Calculated properties

We ran SOGGA on the (111) facet of cubic Sc$_{6}$Ga$_{2}$N (scandium gallium nitride) (space group Fm$\bar{3}$m, No. 225) (15.0 Å thick film) and found that its work function φ is 3.8 eV.
We ran r2SCAN+SOC on the tetragonal intermetallic TiTaMo$_{2}$ (110) surface (space group P4mm, No. 99) (6.7 Å thick film) and found that its work function φ is 4.7 eV.
We ran r2SCAN+SOC on the orthorhombic intermetallic Ba$_{6}$Au$_{2}$Al (100) surface (space group Fmmm, No. 69) (11.4 Å thick film) and found that its work function φ is 2.4 eV.
We ran DFT-PBEsol on the NaCl-type indium monoarsenide (001) surface (11.3 Å thick film) and found that its work function φ is 4.6 eV. In experiments on InAs (F-43m), the work function is 4.55 eV (300 K, photoelectric emission).
We ran DFT-PBEsol on the orthorhombic intermetallic TaCo (110) surface (space group Cmcm, No. 63) (4.2 Å thick film) and found that its work function φ is 4.1 eV.
We ran DFT-PBEsol on the tetragonal intermetallic Fe$_{2}$PtAu (110) surface (space group P4/mmm, No. 123) (3.8 Å thick film) and found that its work function φ is 4.9 eV.
When the (0001) surface of Ti2VMo2 (space group R-3m) (18.0 Å film) is calculated with r2SCAN+SOC, the work function φ is 3.5 eV.
When the trigonal intermetallic Ir$_{2}$RhCo$_{3}$ (11$\bar{2}$0) surface (space group P3m1, No. 156) (7.9 Å thick film) is calculated with DFT-PBEsol, the work function φ is 4.7 eV.
When the (101) surface of PtCuGa4 (space group P4/mmm) (6.7 Å film) is calculated with DFT-r2SCAN (remark: doubtful), the work function φ is 4.4 eV.
When a 2D form of monoclinic IrSnS$_{4}$ (iridium tin sulfide) (space group C2/m, No. 12) (layer count 1) is calculated with HSE12, the work function φ is 7.0 eV.
When the (001) surface of ZrPdSb (space group Pnma) (11.9 Å film) is calculated with DFT-PBEsol, the work function φ is 3.8 eV.
We ran DFT-HSE06 on the tetragonal intermetallic Hf$_{2}$AgZn$_{2}$ (101) surface (space group P4/mbm, No. 127) (10.2 Å thick film) and found that its work function φ is 3.8 eV.